| compound | space group | system | theory | remark | result |
|---|---|---|---|---|---|
| Ba₂ZrTiO₆ | No. 25 | (001) plane strained biaxially by -1.5% | PBEsol | doubtful: it includes the strain energy of another functional's geometry | energy relative to the unstrained cell -2.699 meV/atom |
| Co₄Cu | No. 8 | uniaxially strained by -3% along [100] | MEAM (force field) | - | energy relative to the unstrained cell 7.673 meV/atom; uniaxial stress, positive in tension -7.334 GPa |
| EuZnAlP₂ | No. 11 | +2.25% strain along [010], no Poisson relaxation | SevenNet-0 (machine-learned potential) | - | energy relative to the unstrained cell 3.426 meV/atom; uniaxial stress, positive in tension 2.372 GPa |
| cubic AlN | No. 216 | +1.6% biaxial (110) strain at constant perpendicular cell length | PET-OMAD-S (machine-learned potential) | - | energy relative to the unstrained cell 7.742 meV/atom; mean in-plane stress, positive in tension 7.205 GPa |
| Mn₆PtNiN₂ | No. 123 | (001) plane strained biaxially by +2.4% | PET-OMat-S (machine-learned potential) | - | energy relative to the unstrained cell 9.975 meV/atom; mean in-plane stress, positive in tension 5.654 GPa |
| SnSi₂CGe₂ | No. 156 | +2% biaxial (0001) strain at constant perpendicular cell length | r2SCAN+SOC | - | energy relative to the unstrained cell 11.04 meV/atom; mean in-plane stress, positive in tension 4.343 GPa |
| AlB₃N₄ | No. 215 | uniaxially strained by +1.5% along [111] | PBE | - | energy relative to the unstrained cell 3.043 meV/atom; uniaxial stress, positive in tension 9.329 GPa |
| Mo₃WS₅Se₃ | No. 156 | (0001) plane strained biaxially by +0.8% | PBE+D3(BJ) | - | energy relative to the unstrained cell 1.746 meV/atom; mean in-plane stress, positive in tension 2.054 GPa |
| Sn₈S₂Se₃Te₃ | No. 25 | (010) plane strained biaxially by -1% | SevenNet-0 (machine-learned potential) | - | energy relative to the unstrained cell 0.770 meV/atom; mean in-plane stress, positive in tension -0.403 GPa |
| Sn₂GeSiO₈ | No. 5 | (001) plane strained biaxially by -0.5% | PBEsol | - | energy relative to the unstrained cell 0.181 meV/atom; mean in-plane stress, positive in tension -0.045 GPa |
| PdAu | No. 166 | (0001) plane strained biaxially by +2.4% | EAM (force field) | - | energy relative to the unstrained cell 11.04 meV/atom; mean in-plane stress, positive in tension 4.376 GPa |
| CrFeNi₂ | No. 47 | (001) plane strained biaxially by -1.6% | SevenNet-l3i5 (machine-learned potential) | - | energy relative to the unstrained cell 6.116 meV/atom; mean in-plane stress, positive in tension -5.498 GPa |
| FePd | No. 194 | (0001) plane strained biaxially by -1% | SevenNet-l3i5 (machine-learned potential) | - | energy relative to the unstrained cell 2.119 meV/atom; mean in-plane stress, positive in tension -2.521 GPa |
| InGaO₃ | No. 148 | uniaxially strained by -3% along [112̄0] | PBE | - | energy relative to the unstrained cell 6.625 meV/atom; uniaxial stress, positive in tension -5.812 GPa |
| NbW₂MoSe₈ | No. 25 | uniaxially strained by -1% along [001] | GFN1-xTB (tight binding) | - | energy relative to the unstrained cell 0.832 meV/atom; uniaxial stress, positive in tension -1.446 GPa |
| Al₂NP | No. 115 | (110) plane strained biaxially by +0.8% | PET-OMAD-S (machine-learned potential) | - | energy relative to the unstrained cell 1.116 meV/atom; mean in-plane stress, positive in tension 1.519 GPa |
| ordered Hf₀.₅Ti₀.₅O₂ | No. 12 | uniaxially strained by -1.5% along [010] | PBEsol | - | energy relative to the unstrained cell 2.073 meV/atom; uniaxial stress, positive in tension -3.248 GPa |
| BiSbGa₂Te₆ | - | atomically thin sheet, under an in-plane biaxial strain of +3% | PBE | - | energy relative to the unstrained cell 9.924 meV/atom; mean in-plane stress, positive in tension 1.691 N/m |
| MoSSe | No. 187 | +1.5% biaxial (0001) strain at constant perpendicular cell length | LDA | - | energy relative to the unstrained cell 6.500 meV/atom; mean in-plane stress, positive in tension 3.804 GPa |
| Ba₂LaTaO₆ | No. 148 | (0001) plane strained biaxially by -2% | PBEsol | - | energy relative to the unstrained cell 8.974 meV/atom; mean in-plane stress, positive in tension -4.268 GPa |
| ordered CdSe₀.₅Te₀.₅ | No. 160 | (0001) plane strained biaxially by +1.5% | vdW-DF2 | - | energy relative to the unstrained cell 2.747 meV/atom; mean in-plane stress, positive in tension 0.807 GPa |
| ordered ZnS₀.₈Se₀.₂ | No. 160 | uniaxially strained by -2.25% along [112̄0] | PET-OMAD-S (machine-learned potential) | - | energy relative to the unstrained cell 2.889 meV/atom; uniaxial stress, positive in tension -2.085 GPa |
| SiGe | P-6m2 | +2.4% biaxial strain in the (10-10) plane | LDA | - | energy relative to the unstrained cell 13.88 meV/atom; mean in-plane stress, positive in tension 4.302 GPa |
| ordered Si₀.₇₅Sn₀.₂₅ | No. 115 | +1.6% biaxial (001) strain at constant perpendicular cell length | LDA | - | energy relative to the unstrained cell 6.419 meV/atom; mean in-plane stress, positive in tension 2.716 GPa |
| SnSb₂S₂Te₂ | - | atomically thin sheet, under an in-plane biaxial strain of -0.5% | revPBE | - | energy relative to the unstrained cell 0.285 meV/atom; mean in-plane stress, positive in tension -0.359 N/m |
| hexagonal diamond Si | P63/mmc | -1.2% uniaxial strain along [1-100] | SCC-DFTB (tight binding) | - | energy relative to the unstrained cell 1.488 meV/atom; uniaxial stress, positive in tension -1.949 GPa |
| CaMgNH | I41md | -0.75% biaxial strain in the (100) plane | LDA | - | energy relative to the unstrained cell 0.746 meV/atom; mean in-plane stress, positive in tension -1.262 GPa |
| anhydrite (CaSO₄) | No. 63 | (010) plane strained biaxially by -3% | PBEsol | - | energy relative to the unstrained cell 12.30 meV/atom; mean in-plane stress, positive in tension -5.113 GPa |
| SiO₂ | No. 180 | uniaxially strained by -0.5% along [0001] | PBE | - | energy relative to the unstrained cell 0.189 meV/atom; uniaxial stress, positive in tension -0.505 GPa |
| ZnCd₅Te₆ | No. 157 | (0001) plane strained biaxially by +1% | PBEsol | - | energy relative to the unstrained cell 1.542 meV/atom; mean in-plane stress, positive in tension 0.742 GPa |
| ScAlO₃ | No. 12 | (001) plane strained biaxially by +1.5% | PET-OMat-S (machine-learned potential) | - | energy relative to the unstrained cell 5.297 meV/atom; mean in-plane stress, positive in tension 4.700 GPa |
| cubic RbZnF₃ | - | +2% biaxial (110) strain at constant perpendicular cell length | PBE+D3 | - | energy relative to the unstrained cell 5.465 meV/atom; mean in-plane stress, positive in tension 2.835 GPa |